First-principles data

Ag3 Al4 Cu2 (Fmm2) / BEEF-vdW / density of states within about 0.4 eV of the Fermi level: 0.298 states/eV per atom
Sr2In (P31m), Hg substituting for In (6-fold site), 1 in 9 / r²SCAN+D3(BJ)-ATM / density of states within about 0.4 eV of the Fermi level: 0.868 states/eV per atom
Bi2 Pd1 (Pa3̄), Pb_Bi defect, 1/16 substitution / SCAN / density of states within about 0.4 eV of the Fermi level: 0.464 states/eV per atom
ordered Ta₁.₅Nb₀.₅Mo (P4/mmm), Nb_Ta⁰ defect (14-fold site), 24-atom supercell / SG4 / density of states within about 0.4 eV of the Fermi level: 0.996 states/eV per atom
Al4 Cu5 Ni1 (Cm), Al_Cu⁰ defect (next to 6 Al, 4 Cu and 2 Ni), 30-atom supercell / PBEsol / density of states within about 0.4 eV of the Fermi level: 0.287 states/eV per atom
ScRhCu2 (P4/mmm) / OFR2 / density of states within about 0.4 eV of the Fermi level: 0.214 states/eV per atom
YPd6Ga4 (P-6m2), neutral Y-on-Pd antisite (4-fold site), 33-atom cell / r²SCAN / density of states within about 0.4 eV of the Fermi level: 0.379 states/eV per atom
NbPdSi (Pnma), Pt substituting for Pd, 1 in 8 / r²SCAN / density of states within about 0.4 eV of the Fermi level: 0.524 states/eV per atom